DFT results

La2IrCu3 (R-3m), (20-25) surface; r2SCAN meta-GGA (remark: perhaps lowered by a distortion); surface energy: 0.91 J m⁻²
Ge3TeSe2 (Cmc2_1, #36); r2SCAN+rVV10; volume per atom: 25.5 Å3/atom